First-principles data

With OFR2, we obtain for HfScO2 (P63/mmc) a volume of 11.2 Å³/atom.

With AM05, we obtain for ordered V3Sn0.5Ge0.5 (Pm-3) a volume of 13.8 Å³/atom.